formula, space group, system, method, result
Ir₃Ga₂B, Pmm2, Mössbauer signal from 193Ir nuclei, r2SCAN meta-GGA, site-averaged isomer shift δ_IS (rel. to Ir metal) -0.64 mm/s
HfRhAl, P6̄2m, -, r2SCAN meta-GGA, "ε″ (interband, 3 eV) 15; ε″ (interband, 5 eV) 10"